First-principles data

Crystal & Space group & Case & Theory & Remark & Result \\
\hline
AgCuAl2 & P2/m & Ge substituting for Al (next to 2 Ag, 6 Al and 4 Cu), under +2.4% of biaxial strain in the (001) plane (on the ordered crystal's own axes), 12.5% Ge & PBEsol & - & density of states within about 0.4 eV of the Fermi level 0.345 states/eV per atom \\
tetragonal Te & P4/mmm & - & PBEsol & - & density of states within about 0.4 eV of the Fermi level 0.577 states/eV per atom \\
NbVCO & R3m & - & revTPSS & - & density of states within about 0.4 eV of the Fermi level 0.467 states/eV per atom \\
monoclinic Ta$_{2}$ZrPtSe$_{8}$ & C2 & - & optB88-vdW & - & density of states within about 0.4 eV of the Fermi level 0.514 states/eV per atom \\
tetragonal Th$_{2}$Ga & I4/mcm & - & r²SCAN+D3(BJ)-ATM+SOC & - & density of states within about 0.4 eV of the Fermi level 0.966 states/eV per atom \\
W3Mo2Si10 & Fmmm & - & r2SCAN & - & density of states within about 0.4 eV of the Fermi level 0.096 states/eV per atom \\
D03 Fe$_{3}$Ni & - & V$_{Ni}^{×}$, 32-atom cell & PBEsol & - & density of states within about 0.4 eV of the Fermi level 1.086 states/eV per atom; spin polarisation near the Fermi level -41.87 %; net spin moment of the cell 66.92 μB; largest spin moment on one atom 2.687 μB \\
triclinic MoAl$_{5}$ & P$\bar{1}$ & Ge$_{Al}$ (next to 9 Al and 3 Mo), 1 in 30 & r2SCAN & - & density of states within about 0.4 eV of the Fermi level 0.262 states/eV per atom \\
TiMoS2Se2 & P3m1 & Sb substituting for Ti, 1 in 4 & GFN1-xTB (tight binding) & doubtful: it relaxed to a cell whose proportions differ from the given one's by over 8% & density of states within about 0.4 eV of the Fermi level 0.376 states/eV per atom \\
tetragonal RhCoAl$_{2}$ & P4/mmm & V$_{Co}^{×}$, 32-atom cell & PBE & - & density of states within about 0.4 eV of the Fermi level 0.349 states/eV per atom; spin polarisation near the Fermi level 0.69 %; net spin moment of the cell 0.195 μB; largest spin moment on one atom 0.053 μB \\
rhombohedral AgInTe$_{2}$ & R3m & Cu$_{Ag}$, 1 in 7 & PBE & - & density of states within about 0.4 eV of the Fermi level 0.219 states/eV per atom \\
HfNb2Mo3N6 & P-6m2 & - & TPSS & - & density of states within about 0.4 eV of the Fermi level 0.470 states/eV per atom \\
tetragonal MoB & - & - & PBE & - & density of states within about 0.4 eV of the Fermi level 0.364 states/eV per atom \\
hexagonal Cr$_{3}$Co$_{3}$Ir$_{2}$ & P$\bar{6}$m2 & - & r2SCAN & doubtful: the average over energy may be far from the value at the Fermi level itself, and can even change the other way & density of states within about 0.4 eV of the Fermi level 1.101 states/eV per atom \\
cubic VRu$_{2}$Fe & Fm$\bar{3}$m & Ta$_{V}$, 1 in 8 & PBEsol & - & density of states within about 0.4 eV of the Fermi level 0.940 states/eV per atom; net spin moment of the cell 33.61 μB; largest spin moment on one atom 2.940 μB \\
1T'-MoTe$_{2}$ & - & Sb$_{Te}$ (site 2 of 4), 12.5% Sb & PBE+D3(BJ) & - & density of states within about 0.4 eV of the Fermi level 0.374 states/eV per atom \\
cubic LiBeIrCu & F$\bar{4}$3m & Ni$_{Ir}$, 25% Ni & PBEsol & doubtful & density of states within about 0.4 eV of the Fermi level 0.293 states/eV per atom \\
A15 Nb$_{3}$Ga & - & - & PW91 & - & density of states within about 0.4 eV of the Fermi level 1.267 states/eV per atom \\
hexagonal Hf$_{3}$TiMo$_{2}$N$_{6}$ & P$\bar{6}$2m & - & rSCAN & - & density of states within about 0.4 eV of the Fermi level 0.378 states/eV per atom \\
rock-salt InN & Fm-3m & Mn substituting for In, 1 in 16 & PBE & - & density of states within about 0.4 eV of the Fermi level 0.096 states/eV per atom; spin polarisation near the Fermi level 83.34 %; net spin moment of the cell 3.949 μB; largest spin moment on one atom 3.751 μB \\
ZrTi2SnTe8 & P2/m & neutral Ti-on-Te antisite (next to 2 Ti and 1 Zr), 24-atom cell & PBE+D3(BJ) & - & density of states within about 0.4 eV of the Fermi level 0.613 states/eV per atom \\
sudovikovite (PtSe$_{2}$) & - & - & r²SCAN+D3(BJ) & doubtful: the average over energy may be far from the value at the Fermi level itself, and can even change the other way & density of states within about 0.4 eV of the Fermi level 0.215 states/eV per atom \\
TaHfC2 & P-6m2 & neutral C vacancy (next to 3 Hf and 2 Ta), 32-atom cell & PBE & - & density of states within about 0.4 eV of the Fermi level 0.327 states/eV per atom \\
trigonal W$_{3}$Mo$_{5}$N$_{8}$ & P3m1 & - & PBEsol & - & density of states within about 0.4 eV of the Fermi level 0.376 states/eV per atom \\